First-principles data

GGA-PBEsol predicts that Hf2ZrTiC2Si2 (P1) (2 + 2 superlattice) has an electronic density of states near the Fermi level (within about 0.4 eV) of 0.374 states/eV per atom. MS0 predicts that Fe2PtPdSi2 (P4mm) has an E_f of -0.42 eV atom⁻¹. optPBE-vdW gives hexagonal bismuth selenoiodide (BiSeI) (P63mc) a harmonic average of the effective mass of holes over crystal directions of 1.247 m0, a G_VRH of 9.50 GPa, an E_VRH of 24.31 GPa, an elastic tensor component C11 of 46.30 GPa, an elastic tensor component C12 of 17.50 GPa and an elastic tensor component C13 of 8.61 GPa. PBEsol+D3 predicts that lithium niobate-type zinc metagermanate (remark: doubtful: it includes the strain energy of another functional's geometry) has an E_f of -1.67 eV atom⁻¹.